crystal, system, method, remark, result
amorphous HfO2 with 6.7 × 10¹⁴ F atoms/cm², "inhibitor layer of (dimethylamino)trimethylsilane (bound by SiMe3(NMe2) + F* → C2H6N* + SiC3H9F), 1.19 nm² supercell", rev-vdW-DF2//r²SCAN+rVV10, r2SCAN+rVV10 missed its lab check on layers' densities and losses; another form might fill its gaps; one patch of a glass that a learned potential made; the slab has a lower form; this layer may not form, reaction energy per newly adsorbed molecule as the surface density rises from 1.7 to 2.5 molecules/nm² 0.00 eV; reaction energy per newly adsorbed molecule as the surface density rises from 2.5 to 3.3 molecules/nm² 0.47 eV
a-Al2O3 (7.2 OH/nm²), "inhibitor layer of benzoic acid (bound by PhCOOH + OH* → C7H5O2* + H2O), 1.11 nm² supercell", rev-vdW-DF2//r²SCAN+rVV10, r2SCAN+rVV10 missed its lab check on layers' densities and losses; one patch of a glass that a learned potential made; the slab has a lower form, reaction energy per newly adsorbed molecule as the surface density rises from 0 to 0.9 molecules/nm² -0.75 eV; reaction energy per newly adsorbed molecule as the surface density rises from 0.9 to 1.8 molecules/nm² -0.92 eV; reaction energy per newly adsorbed molecule as the surface density rises from 1.8 to 2.7 molecules/nm² -0.40 eV; reaction energy per newly adsorbed molecule as the surface density rises from 2.7 to 3.6 molecules/nm² -0.37 eV; reaction energy per newly adsorbed molecule as the surface density rises from 3.6 to 4.5 molecules/nm² -0.42 eV; reaction energy per newly adsorbed molecule as the surface density rises from 4.5 to 5.4 molecules/nm² 1.16 eV
OH-covered wurtzite CoO(0001) (5.7 bridging OH/nm²) as a model for the native oxide on Co, "inhibitor layer of pyridine (bound by pyridine → pyridine*), 1.40 nm² supercell", r²SCAN+rVV10, this method missed its lab check on layers' densities and losses; this layer may not form, reaction energy per newly adsorbed molecule as the surface density rises from 0 to 0.7 molecules/nm² -1.00 eV; reaction energy per newly adsorbed molecule as the surface density rises from 0.7 to 1.4 molecules/nm² -1.11 eV; reaction energy per newly adsorbed molecule as the surface density rises from 1.4 to 2.1 molecules/nm² -1.23 eV; reaction energy per newly adsorbed molecule as the surface density rises from 2.1 to 2.8 molecules/nm² -1.43 eV; reaction energy per newly adsorbed molecule as the surface density rises from 2.8 to 3.6 molecules/nm² -0.08 eV
bare molybdenum(110), "inhibitor layer of butylphosphonic acid (bound by BuPO3H2 → PC4H10O3* + ½ H2), 1.54 nm² supercell", RPBE//r²SCAN+rVV10, r2SCAN+rVV10 missed its lab check on layers' densities and losses; its electronic state is in doubt, reaction energy per newly adsorbed molecule as the surface density rises from 5.9 to 6.5 molecules/nm² 7.47 eV
Cu2O(100) with 5.6×10¹⁴ cm⁻² bridging OH (copper native oxide model), "inhibitor layer of ethanol (bound by EtOH + OH* → C2H5O* + H2O), 1.43 nm² supercell", r²SCAN+rVV10, this method missed its lab check on layers' densities and losses, reaction energy per newly adsorbed molecule as the surface density rises from 0 to 0.7 molecules/nm² -0.18 eV; reaction energy per newly adsorbed molecule as the surface density rises from 0.7 to 1.4 molecules/nm² -0.21 eV; reaction energy per newly adsorbed molecule as the surface density rises from 1.4 to 2.1 molecules/nm² -0.21 eV; reaction energy per newly adsorbed molecule as the surface density rises from 2.1 to 2.8 molecules/nm² -0.24 eV; reaction energy per newly adsorbed molecule as the surface density rises from 2.8 to 3.5 molecules/nm² -0.17 eV; reaction energy per newly adsorbed molecule as the surface density rises from 3.5 to 4.2 molecules/nm² -0.20 eV
(110) face of bare tungsten, "ordered monolayer of the carboxylic acid C11H5F17O2 (R-COOH → RCOO* + ½ H2, R = 1H,1H,2H,2H-perfluorodecyl)", r²SCAN+rVV10 on rev-vdW-DF2 geometries, "not checked against measurements; a small difference, which magnifies errors", reaction energy per additional molecule as coverage goes from 2.36 to 2.83 nm⁻² (negative if favourable) -2.8 eV
bare copper(111), "inhibitor layer of butanethiol (bound by BuSH → C4H9S* + ½ H2), 1.48 nm² supercell", RPBE//r²SCAN+rVV10, r2SCAN+rVV10 missed its lab check on layers' densities and losses, reaction energy per newly adsorbed molecule as the surface density rises from 4 to 4.7 molecules/nm² -0.47 eV; reaction energy per newly adsorbed molecule as the surface density rises from 4.7 to 5.4 molecules/nm² 0.47 eV; reaction energy per newly adsorbed molecule as the surface density rises from 5.4 to 6.1 molecules/nm² 0.62 eV; reaction energy per newly adsorbed molecule as the surface density rises from 6.1 to 6.7 molecules/nm² 5.07 eV
α-quartz SiO2(0001) with 9.7 geminal silanols per nm², "ordered monolayer of the silanetriol C12H28O3Si (O-H* + R-Si(OH)3 → O-Si(OH)2R* + H2O, R = dodecyl)", BEEF-vdW on rev-vdW-DF2 geometries, "not checked against measurements; the silanes aren't cross-linked; a small difference, which magnifies errors; at one density or more, includes a rearrangement of the surface", reaction energy per additional molecule as coverage goes from 3.25 to 4.87 nm⁻² (negative if favourable) -0.5 eV
(0001) face of bare cobalt, "ordered monolayer of the thiol C11H24S (R-SH → RS* + ½ H2, R = undecyl)", BEEF-vdW on rev-vdW-DF2 geometries, "not checked against measurements; a small difference, which magnifies errors", reaction energy per additional molecule as coverage goes from 3.81 to 4.76 nm⁻² (negative if favourable) -1.7 eV; reaction energy per additional molecule as coverage goes from 4.76 to 5.44 nm⁻² (negative if favourable) -1.9 eV
bare rutile TiO2(110), "ordered monolayer of the phosphonic acid C8H19O3P (R-PO(OH)2 → RPO3H* + H*, R = octyl, H* on a surface anion)", BEEF-vdW on rev-vdW-DF2 geometries, "not checked against measurements; sensitive to the slab's thickness; a small difference, which magnifies errors; at one density or more, protons moved, so the layer isn't quite the equation's product", reaction energy per additional molecule as coverage goes from 2.61 to 3.49 nm⁻² (negative if favourable) -1.6 eV
bare monoclinic WO3(001), "ordered monolayer of the phosphonic acid C12H24F3O3P (R-PO(OH)2 → RPO3H* + H*, R = 12,12,12-trifluorododecyl, H* on a surface anion)", BEEF-vdW on rev-vdW-DF2 geometries, "not checked against measurements; a small difference, which magnifies errors; at one density or more, protons moved, so the layer isn't quite the equation's product", reaction energy per additional molecule as coverage goes from 1.84 to 3.69 nm⁻² (negative if favourable) -1.9 eV
pristine (100) surface of TiN, "inhibitor layer of butanal (bound by butanal → C4H7O* + ½ H2), 1.78 nm² supercell", RPBE//r²SCAN+rVV10, r2SCAN+rVV10 missed its lab check on layers' densities and losses, reaction energy per newly adsorbed molecule as the surface density rises from 4.5 to 5 molecules/nm² -0.27 eV; reaction energy per newly adsorbed molecule as the surface density rises from 5 to 5.6 molecules/nm² 1.36 eV